Simulation summary

LaGaPb (P63/mmc) was studied in WC, where its electronic density of states near the Fermi level (within about 0.2 eV) equals 0.326 states/eV per atom.

Zr5Te2Se2 (C2/m) ((100) plane strained biaxially by +2%) was studied in DFT-r2SCAN, where its electronic density of states near the Fermi level (within about 0.2 eV) equals 0.535 states/eV per atom.